1. interstitial oxygen near the interface between amorphous HfO<sub>2</sub> and the underlying amorphous Al<sub>2</sub>O<sub>3</sub>, at a depth of 0.3 Å in amorphous Al<sub>2</sub>O<sub>3</sub> from interface 2, first shell of 2 Al + 1 Hf for defect charge 0 and 2 Al + 1 Hf for -2: TASK (remark: one site in one model; shallow levels aren't counted; includes a wider rearrangement of the stack; the defect moves or rebonds away from this site) stable defect charge at E<sub>F</sub> − E<sub>V</sub> = 0, with E<sub>V</sub> that of a-HfO<sub>2</sub> 0.00 e, stable charge state with the Fermi level at the conduction band minimum of a-HfO<sub>2</sub> -2 e
2. Al3Ir [P63/mmc], free-standing 0.77 nm thick (0001) film, 6 atomic layers, both faces Al-terminated and cut 1.32 Å above the next Al/Ir layer, 300 K, current along [1-100]: r²SCAN (remark: not checked against measurements; magnetic here, unlike the bulk, perhaps spuriously; another spin state competes) ballistic-limit G/W 5.57 G₀/nm, G<sub>ballistic</sub>/A 0.558 ×10¹⁵ S/m², ratio of ballistic conductance per cross-sectional area to that of the bulk 2.38, electrical conductivity normalized to the bulk value for the same constant relaxation time 2.68, proportion of the ballistic conductance G<sub>bal</sub> in the spin channel with the higher transmission 50 %
3. amorphous In-Ga oxide (In:Ga = 1:1), O atom (bonded to 2 In and 1 Ga; 3.68 Å from the defect) at an O vacancy (charge 0; the missing O was bonded to 1 In and 2 Ga; nearest metals In at 1.5 Å, Ga at 1.8 Å, Ga at 2.5 Å, Ga at 3.0 Å and Ga at 3.6 Å): r²SCAN (remark: not checked against measurements; a learned potential made the glass; with the core hole its sign may differ) O 1s BE shift (initial state only) vs. mean O BE of the defect-free film 0.14 eV, ΔE<sub>B</sub>(O 1s, initial state) with respect to the same site in the defect-free cell 0.23 eV
4. wurtzite AlN [P63mc], Mg on Al's site next to Mg on Al's site, charge -1, spin 1/2, about Cs symmetry, nucleus: Al with 4 N at 1.85 to 1.90 Å, 2.95 Å from the atom with the most spin: HSE quadrupole coupling constant C<sub>Q</sub>(²⁷Al) -3.97 MHz, EFG asymmetry parameter η 0.46, local spin population from Voronoi analysis -0.004 electrons, spin-up minus spin-down p occupation in the atom's PAW sphere -0.001 electrons, d-orbital spin population in the atom's PAW sphere -0.001 electrons
5. amorphous In-Ga-Zn-O (In:Ga:Zn = 3:2:1), Zn atom (bonded to 5 O at 1.95 to 2.20 Å), defect-free quenched configuration #3: LAK on r²SCAN geometries (remark: such values missed their lab check; a learned potential made the glass) zinc-67 quadrupolar coupling C_Q -14.4 MHz
6. fluorinated bixbyite In2O3(111), with 10.1 F per nm², recoil ejection of F from the surface, 4.362 eV F recoil perpendicular to and away from the surface, outermost site, 1 F–In surface bond, cell area 1.78 nm², 0 K, one run: r²SCAN molecular dynamics potential energy gain after 8.41 fs 1.08 eV, potential energy gain after 18.72 fs 2.28 eV, potential energy gain after 31.9 fs 2.91 eV, potential energy gain after 45.11 fs 3.18 eV, potential energy gain after 62.72 fs 3.36 eV
7. O-deficient site (V_O) with added H close to the a-SiO<sub>2</sub>/a-InGaZnO<sub>4</sub> interface, distance from interface 1 into the amorphous InGaZnO<sub>4</sub>: 6.4 Å: HSE (remark: one site in one model; the defect moves or rebonds away from this site; a lower structure may be missing; the passivant doesn't stay bonded at the defect; includes a wider rearrangement of the stack; an unsure charge correction; its depth differs with its charge; not checked against measurements) E<sub>b</sub> (positive if bound) vs. interstitial H 6.0 Å into amorphous InGaZnO<sub>4</sub>, E<sub>F</sub> at the valence band maximum of amorphous InGaZnO<sub>4</sub> -0.24 eV, binding energy relative to interstitial H 6.0 Å into amorphous InGaZnO<sub>4</sub>, bound positive, midgap Fermi level of amorphous InGaZnO<sub>4</sub> -0.24 eV, E<sub>bind</sub> (> 0 if bound) relative to interstitial H 6.0 Å into amorphous InGaZnO<sub>4</sub>, E<sub>F</sub> at CBM (a-InGaZnO<sub>4</sub>) -0.24 eV
8. gas-phase protolytic ligand exchange between Ti(CH<sub>3</sub>)Cl<sub>3</sub> and HN(CH<sub>3</sub>)<sub>2</sub> forming Ti(N(CH<sub>3</sub>)<sub>2</sub>)(CH<sub>3</sub>)Cl<sub>2</sub> and HCl: ωB97X-D3(BJ) Ti-N distance (new bond, first product) 1.83 angstrom, Mayer bond order of the first product's new titanium–nitrogen bond 1.17, Hirshfeld charge of Ti in the first product 0.47 e, H-Cl distance (new bond, second product) 1.28 angstrom, Mayer bond order (MBO) of the newly formed H–Cl bond in the second product 0.99
9. gaseous Fe(OAc)3, name: tris(acetato)iron: ωB97M-V//ωB97X-D3(BJ) iron 3d content of the orbital containing the added electron in the relaxed negative ion 96 %, RMS orbital radius of the additional electron in the relaxed negative ion 0.9 angstrom
10. Si(100)-(2×1):H with one H per dimer atom, etch step H2O2(g) → H2O (near the surface, with no covalent bond to it) + O (on the site's neighbour Si and a further Si), with the surface's Si-Si and P-Si parted (the first reaction of H2O2 near the Si-Si back bond of (*Si)2(*SiH)SiH; doped with P; P in place of a subsurface Si, two bonds from the site), lateral cell size: 1.18 nm²: HSE06-D3(BJ)//r²SCAN+rVV10 (remark: not checked against measurements; a state is metallic, and so sensitive to the k-mesh; its electronic state is in doubt) adsorption energy E<sub>ads</sub> before reaction (negative = exothermic) -0.27 eV
11. interstitial oxygen near the interface between amorphous Al<sub>2</sub>O<sub>3</sub> and the underlying amorphous InGa<sub>3</sub>Zn<sub>2</sub>O<sub>8</sub>, distance to interface 1 = 3.6 Å, in a-Al<sub>2</sub>O<sub>3</sub>, local coordination 1 Al + 1 O at q = +1, 4 Al at q = -2: HSE (remark: one site in one model; this method missed its lab check) +1/0 trap level above the valence band edge of amorphous InGa<sub>3</sub>Zn<sub>2</sub>O<sub>8</sub> 1.00 eV, energy from the +1/0 transition level up to the amorphous InGa<sub>3</sub>Zn<sub>2</sub>O<sub>8</sub> CBM 1.87 eV, +1/0 trap level above the valence band edge of amorphous Al<sub>2</sub>O<sub>3</sub> 0.67 eV, energy from the +1/0 transition level up to the amorphous Al<sub>2</sub>O<sub>3</sub> CBM 4.77 eV, 0/-2 trap level above the valence band edge of amorphous InGa<sub>3</sub>Zn<sub>2</sub>O<sub>8</sub> 2.16 eV, energy from the 0/-2 transition level up to the amorphous InGa<sub>3</sub>Zn<sub>2</sub>O<sub>8</sub> CBM 0.70 eV
12. a-In-Zn-O (cation ratio In:Zn = 2:1), O atom (bonded to 2 In and 2 Zn; 3.26 Å from the defect) at an O vacancy (charge +2; the missing O was bonded to 1 In and 3 Zn; nearest metals Zn at 1.9 Å, Zn at 2.3 Å, Zn at 2.4 Å, In at 2.5 Å and In at 3.3 Å): r²SCAN (remark: such values missed their lab check; a learned potential made the glass) ¹⁷O QCC (C_Q) 1.87 MHz, EFG asymmetry parameter η 0.71
13. amorphous In-Ga-Zn-O (In:Ga:Zn = 1:1:2), O atom (bonded to 2 In and 2 Zn at 1.90 to 2.20 Å), defect-free quenched configuration #7: LAK on r²SCAN geometries (remark: such values missed their lab check; a learned potential made the glass) ¹⁷O QCC (C_Q) -1.79 MHz
14. pristine Cu(100), ordered monolayer of the carboxylic acid C13H10O2 (R-COOH → RCOO* + ½ H2, R = biphenyl-4-yl), surface density 4.51 molecules per nm², 2 in each cell: rev-vdW-DF2 (remark: this kind of calculation missed its lab check; such tilts were far too large) average tilt of the tails away from the perpendicular to the surface 4 degrees
15. reaction Ni(iPr-amd)2(g) + 3 Al(C2H5)3(g) → NiAl(s) + 2 Al(iPr-amd)(C2H5)2(g) + 5 C2H4(g) + 5/2 H2(g), iPr-amd: N,N'-diisopropylacetamidinate: RPBE//rev-vdW-DF2 (remark: this method missed its lab check, putting depositions too far uphill) ΔE<sub>rxn</sub> (electronic) -1.43 eV, ΔG at 200 °C with each gas at 1 bar -5.40 eV, ΔG at 300 °C with each gas at 1 bar -6.08 eV, ΔG at 400 °C with each gas at 1 bar -6.76 eV
16. hafnium silicate (HfSiO<sub>4</sub>) [I4<sub>1</sub>/amd], B<sub>Si</sub>-Si<sub>Hf</sub>, defect charge of -1: r²SCAN (remark: such values missed their lab check) initial-state chemical shift of the O 1s binding energy with respect to the defect-free host, averaged over 2 atoms located 4.3 Å from the center of the defect -1.19 eV, defect-induced change in the 1s binding energy of one oxygen atom 6.2 Å from the center of the defect (initial-state model, relative to the perfect crystal) -0.47 eV